Calculated properties

According to transition-state theory on r2SCAN+rVV10, Co(CO)3(NO) adsorbed on amorphous Si₃N₄ surface with 4.3 NH₂ nm⁻² and 4.3 NH nm⁻² (lateral cell area: 1.16 nm²) (remark: not checked against measurements; one patch of a glass that a learned potential made; the reference surface relaxed to a lower form; the slab has a lower form) has a Arrhenius activation energy of molecular desorption (250 °C) of 0.43 eV, a log10 of the prefactor of molecular desorption in s⁻¹ (250 °C) of 16.8, a log10 of the rate constant of molecular desorption in s⁻¹ (150 °C) of 11.7 and a log10 of the rate constant of molecular desorption in s⁻¹ (250 °C) of 12.7.
At the transition-state theory on r2SCAN+rVV10 level, trichloro(cyclopentadienyl)hafnium adsorbed on a full inhibitor layer of (dimethylamino)trimethylsilane (bound by SiMe3(NMe2) + H* → SiC3H9* + C2H7N; 2.8 per nm²), less one molecule per cell, on amorphous SiO₂ with 4.1×10¹⁴ OH/cm² (lateral cell area: 1.45 nm²) (remark: not checked against measurements; one patch of a glass that a learned potential made; the slab has a lower form; with estimated vibrations) shows a Arrhenius activation energy of molecular desorption (250 °C) of 0.63 eV, a log10 of the prefactor of molecular desorption in s⁻¹ (250 °C) of 17.8, a log10 of the rate constant of molecular desorption in s⁻¹ (150 °C) of 10.2, a log10 of the rate constant of molecular desorption in s⁻¹ (250 °C) of 11.7 and a log10 of the rate constant of molecular desorption in s⁻¹ (350 °C) of 12.6.
According to transition-state theory on HSE06-D3(BJ)//r2SCAN+rVV10, B2H6 adsorbed on a-Si₂N₂O with NH₂, OH and NH surface densities of 1.7, 3.4 and 3.4 nm⁻² (lateral cell area: 1.18 nm²) (remark: not checked against measurements; one patch of a glass that a learned potential made; the slab has a lower form) has a Arrhenius activation energy of molecular desorption (250 °C) of 0.30 eV, a log10 of the rate constant of molecular desorption in s⁻¹ (150 °C) of 11.2, a log10 of the rate constant of molecular desorption in s⁻¹ (250 °C) of 12.0, a log10 of the rate constant of molecular desorption in s⁻¹ (350 °C) of 12.4 and a log10 of the rate constant of molecular desorption in s⁻¹ (450 °C) of 12.7.
According to transition-state theory on rev-vdW-DF2//r2SCAN+rVV10, dicarbonyl(methylcyclopentadienyl)(nitrosyl)molybdenum adsorbed on O-terminated TiN(111) with 1 ML O on the sites of the next N layer and H on 1/3 of the O atoms (lateral cell area: 0.93 nm²) (remark: not checked against measurements) has a Arrhenius activation energy of molecular desorption (250 °C) of 0.70 eV, a log10 of the rate constant of molecular desorption in s⁻¹ (150 °C) of 9.8, a log10 of the rate constant of molecular desorption in s⁻¹ (250 °C) of 11.4 and a log10 of the rate constant of molecular desorption in s⁻¹ (350 °C) of 12.5.